Calculated properties

scandium bismuth oxide (ScBiO3) in P-1 / DFT-r2SCAN / cell parameter a 3.974 Å / b 5.892 Å / lattice parameter c 6.564 Å
Ag6TeO8 in R-3, neutral silver interstitial (Ag_{i}), 30-atom supercell, referenced to the pure elements / MACE-MPA-0 (machine-learned potential) / E_form 0.79 eV
alpha-CoC4N6, sulfur replacing nitrogen (S_{N}) (next to 1 C), 1/24 substitution / DFT-r2SCAN / cell parameter a 6.782 Å / b 6.783 Å / lattice parameter c 7.143 Å / mean distance between the dopant and the closest atom 1.548 Å / volume change per atom 1.933 %
Ca-Ni-Ga compound CaNi2Ga2 in I4/mmm, (100) face, t_film = 8.1 Å / DFT (LDA) / average DOS within approximately ±0.2 eV of the Fermi level 0.592 states/eV per atom
Na3WO4Cl in P4/nmm / DFT-HSE06 / computed largest gap near E_F 6.268 eV / computed energy gap between occupied and unoccupied states 6.268 eV
scandium palladium silicide (Sc6PdSi2) in P31m / N12 / average DOS within approximately ±0.4 eV of the Fermi level 1.359 states/eV per atom
ruthenium boride (Ru2B3) in P63/mmc, zirconium replacing ruthenium (Zr_{Ru}), 1/16 substitution / DFT-r2SCAN / cell parameter a 2.915 Å / lattice parameter c 12.99 Å / average distance from the impurity site to the 7 nearest atoms 2.320 Å / volume change per atom 1.942 %
strontium platinum boride (SrPt4B) in P6/mmm / DFT-r2SCAN / cell parameter a 5.548 Å / lattice parameter c 7.526 Å
Sc3Ru2PdIn3 in P-62m, (10-10) surface, 13.2 Å film / DFT-HSE06 / computed energy band gap 0.00 eV
titanium oxide (Ti2O3) in Immm / DFT (LDA) / average DOS within approximately ±0.4 eV of the Fermi level 0.508 states/eV per atom
CsPSSe2 in Immm, (110) face, t_film = 17.0 Å / DFT-r2SCAN / ionization potential (IP) 5.06 eV
ordered In0.75Al0.25P0.5Sb0.5 in Amm2 / PBEsol+D3(BJ) (remark: doubtful: it includes the strain energy of another functional's geometry) / ΔE_f -0.06 eV atom⁻¹
Pd3Te3Se in Cm / DFT-PBEsol / bulk modulus 86 GPa
Mg12CSe11 in R3, far pair / DFT-PBEsol / computed largest gap near E_F 1.633 eV / computed energy gap between occupied and unoccupied states 0.108 eV
Al5PAsSb3 in R3m, (11-20) surface, 4.2 Å film / HSE12 / ionization potential (IP) 6.00 eV
Sr-Ca-Al compound Sr2CaAl9 in R-3m, neutral missing aluminum atom (V_{Al}) (site 3 of 3), 48-atom supercell / DFT-PBEsol / average DOS within approximately ±0.4 eV of the Fermi level 0.418 states/eV per atom
hafnium tantalum germanide (Hf2TaGe2) in P4/mbm, neutral missing germanium atom (V_{Ge}), 30-atom supercell, referenced to the pure elements / LAK (remark: doubtful: it includes the strain energy of another functional's geometry) / E_form 3.11 eV
cesium gallium selenide (CsGaSe2) in C2/c, neutral missing gallium atom (V_{Ga}), 32-atom supercell / DFT-PBEsol / total spin magnetic moment of the cell 1 Bohr magnetons / highest spin moment of any atom 0.226 Bohr magnetons
Ru-Rh compound Ru5Rh in R32, (10-10) face, t_film = 6.7 Å / DFT-r2SCAN / electron work function 4.48 eV
SrIn6Ga2 in P4/mmm, neutral H interstitial, 36-atom cell / DFT-r2SCAN / average DOS within approximately ±0.4 eV of the Fermi level 0.397 states/eV per atom
Ta-V-Ru compound TaV2Ru in F-43m / DFT-PBEsol / average DOS within approximately ±0.4 eV of the Fermi level 0.744 states/eV per atom
MnIn2GeO6 in R3, Sb substituting for Mn, 1 in 4 / DFT (LDA) (remark: doubtful: the moment doesn't fit the electron count, so bands are partly filled on this k-mesh) / total spin magnetic moment of the cell 14.94 Bohr magnetons / highest spin moment of any atom 4.733 Bohr magnetons
Sn2Pt3S3Se7 in P3m1, neutral missing platinum atom (V_{Pt}) (site 1 of 3), 45-atom supercell, referenced to the pure elements / DFT-HSE06 (remark: doubtful: it includes the strain energy of another functional's geometry) / E_form 5.02 eV
ordered WVS2.5Te1.5 in P3m1, neutral missing tungsten atom (Va_{W}) (next to 6 Te), 36-atom supercell, referenced to the pure elements / DFT-HSE06 (remark: doubtful: it includes the strain energy of another functional's geometry) / E_form 3.02 eV